r2SCAN+rVV10 run on SiH2(NEt2)2 adsorbed on amorphous SiO2 with 4.1 Si-CH3 per nm², associative (non-dissociative) adsorption at 0.69 nm⁻² (remark: one small patch, and a learned potential made the glass) finished: min. nonbonded d(H···Si), H in adsorbate, Si in surface = 2.89 Å